Computed values

Task: estimate the B2GP-PLYP-D3(BJ)//ωB97X-D3(BJ) result for gaseous Se(OH)⁺ (triplet, cation of: hydroxoselenium) (remark: the singlet is spin-contaminated, so the true gap is probably about twice this).
Answer: Eel(S = 0) − Eel(S = 1) 0.33 eV

Task: estimate the r2SCAN on r2SCAN+rVV10 geometries result for a C atom (bonded to H, O and 2 C) of intact adsorbed AlMe2(OiPr) on bare Mo(110) (coverage 0.89 per nm²) (remark: at best metastable, as a reacted form is lower).
Answer: Bader charge on C in the ground state 0.44 e, Bader charge on C in the core-hole state, including the charge of the hole -0.63 e and Bader electrons gained by the adsorbate upon core-hole creation (overestimates the charge transfer) 0.56

Task: estimate the r2SCAN+rVV10 with PBEsol's Born charges and ε∞ result for nitrogen-doped TiO₂ anatase with interstitial hydrogen (1 N in place of O and 1 H_int in 8 formula units) (minimum-energy arrangement among those tried, cell and ions relaxed to zero stress, Cm, a ≤ b along the undistorted anatase axes, single-domain state, fixed cell, 0 K) (remark: this method missed its lab check).
Answer: large-signal permittivity along b over ±1 MV/cm 60.5, b-axis polarization induced by an electric field of 1 MV/cm 5.27 μC cm⁻² and ESD at 1 MV/cm along b 2.61 J/cm³

Task: estimate the optB88-vdW//rev-vdW-DF2 result for the Pt(CH₃)₂* fragmentation step giving Pt(CH₃)* + CH₃* on an Pt(111) slab (remark: the same calculation in rev-vdW-DF2 missed its lab check; no saddle, as the path falls straight to the products).
Answer: Ea along the proposed path (from the adsorbed reactant) 0.45 eV

Q: What does ωB97M-V//ωB97X-D3(BJ) give for the dissociation of YOCl⁻ into YO⁻ and Cl in the gas phase (remark: not checked against measurements)?
A: The dissociation energy at 0 K is 4.75 eV.

Q: What does r2SCAN+rVV10 on rescaled rev-vdW-DF2 geometries give for one platinum atom incorporated on the silicon sublattice of NiSi at 2.5 Å below the Ni/Si-terminated (111) face (axis convention b < a < c) (remark: the same calculation in rev-vdW-DF2 missed its lab check on pure metals)?
A: The substitutional energy of Pt at the Si site (μ_Pt and μ_Si from the pure solids) is 1.12 eV and the segregation energy E_seg with respect to the same type of site at a depth of 4.9 Å (negative if this site is favoured) is -0.37 eV.

Q: What does PBE0-D3(BJ)//ωB97X-D3(BJ) give for the gas-phase dissociation AlMe2(OCH2CF3) → AlMe2 + OCH2CF3 (remark: not checked against measurements)?
A: The 0 K bond dissociation energy is 4.90 eV.

Task: estimate the optB88-vdW//r2SCAN+rVV10 result for MoO2Cl2 adsorbed on a full inhibitor layer of 1,2-ethanedithiol (bound by ethanedithiol + NH2* → C2H5S2* + NH3; 3.4 per nm²), less one molecule per cell, on amorphous Si₃N₄ with surface densities of 4.3 NH₂ and 4.3 NH per nm² (lateral cell area: 1.16 nm²) (remark: not checked against measurements; one patch of a glass that a learned potential made; the reference layer relaxed to a lower form; the slab has a lower form).
Answer: molecular adsorption energy, E(surface + molecule) − E(surface) − E(molecule) -0.89 eV

Task: estimate the r2SCAN result for a Ga atom (bonded to 4 O at 1.81 to 1.92 Å) in amorphous In-Ga mixed oxide with a molar In-to-Ga ratio of 1:5 (pristine, quenched model 1) (remark: such values missed their lab check; a learned potential made the glass).
Answer: ⁷¹Ga QCC (C_Q) 24.2 MHz and quadrupolar asymmetry parameter ηQ 0.71

Task: estimate the ωB97M-V//ωB97X-D3(BJ) result for gaseous LaHCl (name: chlorohydridolanthanum) (remark: not checked against measurements).
Answer: adiabatic electron affinity 1.03 eV

Q: What does RPBE//rev-vdW-DF2 give for Ti(NH)Br₄* → Ti(HBr)NBr₃* on N/Ti-terminated TiN(100) (remark: this method puts whole depositions too far uphill)?
A: The ΔE of reaction with adsorbates at infinite separation is 1.32 eV.

Task: estimate the optB88-vdW//rev-vdW-DF2 result for the reaction Ru(acac)* + O* → Ru(CH3C(O)CHC(CH2)O)* + OH* on Ru(10-11) (acac: acetylacetonate) (remark: the same calculation in rev-vdW-DF2 missed its lab check; close to its periodic image, so may depend on the cell's size; the barrier may be too low, as DFT didn't follow the whole path).
Answer: activation barrier with respect to the separately adsorbed reactants 1.11 eV